Simulation summary

Formula, System, Functional, Remark, Bader charge of O (ground state) [e], "Bader charge of O (with the core hole, counting its charge) [e]"
OH-terminated α-cristobalite SiO₂(101) bearing 4.9 single Si–OH groups per square nanometer, "surface O atom (bonded to Si, and to Zr of the adsorbate; 0.4 Å below the adsorbate-free surface's top heavy atom) beside the adsorbed product of the step O-Zr(NMe2)3* + O3 → O-Zr(NMe2)2(NMeCH2-OOOH)* (earlier: Zr(NMe2)4 binds at O-H and loses NMe2 as HNMe2), coverage 0.61 per nm²", r²SCAN on r²SCAN+rVV10 geometries, the product may have lower forms, -1.49, -0.85